DFT results

crystal, system, method, calculated band gap [eV], measured
zinc oxide (10-10) surface, 11.2 Å thick, PBE+rVV10L, 0.86, "bulk ZnO (wurtzite, P63mc): band gap 3.4 eV (300 K)"
titanium nitride (110) surface, 10.4 Å thick, DFT (LDA), 0.00, "bulk TiN (rock-salt (B1), Fm-3m): band gap 0 eV (a metal, no gap)"